crystal; space group; theory; remark; mixing enthalpy with respect to P-43m Ti4PdPt3Sn4 and P-43m Ti4PdPt3Si4 [meV per atom]
Sn3Pt3PdTi4Si; R3m; AM05; doubtful: it includes the strain energy of another functional's geometry; 13.62